Simulation summary

With HSE06, we obtain for orthorhombic TaW3Si8 (space group Pmmm, no. 47) an enthalpy of formation of -0.39 eV/atom.
With r2SCAN+D3(BJ), we obtain for Ag2LiAsTeSe3 (space group P1) (remark: doubtful: it includes the strain energy of another functional's geometry) an enthalpy of formation of -0.29 eV/atom.
With LAK, we obtain for hexagonal CaNi3Al2 (space group P6/mmm, no. 191) an enthalpy of formation of -0.41 eV/atom.
With GGA-PBEsol, we obtain for tetragonal Sc4ZrO4 (space group I4/m, no. 87) an enthalpy of formation of -2.69 eV/atom.
With LAK, we obtain for tetragonal CoNi2Cd3 (space group P4/mmm, no. 123) (remark: doubtful: it includes the strain energy of another functional's geometry) an enthalpy of formation of 0.40 eV/atom.
Calculations on orthorhombic CoNi3Cu2Sn2 (space group Fmmm, no. 69) with GGA-PBEsol yield an enthalpy of formation of -0.11 eV/atom.
Calculations on monoclinic Fe5Ir (space group C2/m, no. 12) with HSE06 yield an enthalpy of formation of -0.19 eV/atom.
Calculations on monoclinic BaSrH3Br (space group C2/m, no. 12) with PET-OMat-S (machine-learned potential) yield an enthalpy of formation of -1.01 eV/atom.
With LDA, we obtain for HfTi2PtS8 (space group C2/m) (remark: doubtful: it includes the strain energy of another functional's geometry) an enthalpy of formation of -1.28 eV/atom.
With r2SCAN+D3(BJ), we obtain for trigonal In3Ga5Sb8 (space group P3m1, no. 156) an enthalpy of formation of -0.18 eV/atom.
Calculations on MnCoTe (space group F-43m) with TM yield an enthalpy of formation of -0.13 eV/atom.
Calculations on rhombohedral Cd4HgSeTe4 (space group R3m, no. 160) with LAK (remark: doubtful: it includes the strain energy of another functional's geometry) yield an enthalpy of formation of -0.52 eV/atom.
With HSE06, we obtain for trigonal Ti3Ta3C2N4 (space group P3m1, no. 156) an enthalpy of formation of -1.26 eV/atom.
Calculations on W2RuIr (space group I4/mmm) with GGA-PBEsol yield an enthalpy of formation of -0.14 eV/atom.
With r2SCAN+D3(BJ), we obtain for triclinic Na2CdSnSe3S (space group P1, no. 1) (remark: doubtful: it includes the strain energy of another functional's geometry) an enthalpy of formation of -0.91 eV/atom.
With PET-OMat-S (machine-learned potential), we obtain for tetragonal NbMo7 (space group P4/mmm, no. 123) an enthalpy of formation of -0.04 eV/atom.